Calculated properties

HSE gives yttrium on the tin site in romarchite (stannous oxide) a d_min(Y–O), q = +1 of 2.19 angstrom and a displacement of Y from the lattice site in charge state +1 of 0.06 angstrom.